| compound | space group | system | method | remark | result |
|---|---|---|---|---|---|
| Ca₂SnO₄ | Pbam, no. 55 | +3% (100) biaxial strain, out-of-plane dimension fixed | HSE06 hybrid DFT | doubtful: two programs disagree under PBEsol | energy relative to the unstrained cell 20.81 meV/atom |
| HfZrTiNi₄As₃P | Pm, no. 6 | -2% isotropic strain within the (001) plane | MACE-MPA-0 (machine-learned potential) | - | energy relative to the unstrained cell 8.877 meV/atom; mean in-plane stress, positive in tension -4.727 GPa |
| orthorhombic tridymite (SiO₂) | C222₁, no. 20 | +2% [100] uniaxial strain, lateral dimensions fixed | Tersoff (force field) | - | energy relative to the unstrained cell 1.760 meV/atom; uniaxial stress, positive in tension 1.776 GPa |
| antiperovskite Ca₃SnO | Pm3̄m, no. 221 | -1.5% isotropic strain within the (110) plane | SevenNet-l3i5 (machine-learned potential) | - | energy relative to the unstrained cell 3.739 meV/atom; mean in-plane stress, positive in tension -1.790 GPa |
| Ta₅Cr₂ | R3̄m, no. 166 | +1.5% (0001) biaxial strain, out-of-plane dimension fixed | PET-OMAD-S (machine-learned potential) | - | energy relative to the unstrained cell 9.036 meV/atom; mean in-plane stress, positive in tension 5.933 GPa |
| C2H2N4O12 | P21/c | +1.2% biaxial strain in the (010) plane | r²SCAN+D3(BJ) | - | energy relative to the unstrained cell 0.188 meV/atom; mean in-plane stress, positive in tension 0.207 GPa |
| HgMg₂S₂Te | P3m1, no. 156 | +1% [0001] uniaxial strain, lateral dimensions fixed | vdW-DF3-opt1 | - | energy relative to the unstrained cell 0.486 meV/atom; uniaxial stress, positive in tension 0.760 GPa |
| NiIrCu₆ | P4/mmm, no. 123 | +2% (001) biaxial strain, out-of-plane dimension fixed | PET-OMat-S (machine-learned potential) | - | energy relative to the unstrained cell 10.01 meV/atom; mean in-plane stress, positive in tension 6.307 GPa |
| TiMoCo6 | P-6m2 | -3% biaxial strain in the (0001) plane | EAM (force field) | - | energy relative to the unstrained cell 23.61 meV/atom; mean in-plane stress, positive in tension -11.00 GPa |
| Pt₃HgIn₂ | P4/mmm, no. 123 | +4.5% isotropic strain within the (001) plane | PET-OMAD-S (machine-learned potential) | - | energy relative to the unstrained cell 3.874 meV/atom; mean in-plane stress, positive in tension 0.443 GPa |
| SnPbGe₄Si₁₀ | Amm2, no. 38 | -0.75% isotropic strain within the (010) plane | DFT (PBEsol) | - | energy relative to the unstrained cell 1.421 meV/atom; mean in-plane stress, positive in tension -1.302 GPa |
| Cd₂ZnS₂Te | P3m1, no. 156 | under uniaxial strain of -0.75% in the [11̄00] direction | PET-OMat-S (machine-learned potential) | - | energy relative to the unstrained cell 0.209 meV/atom; uniaxial stress, positive in tension -0.325 GPa |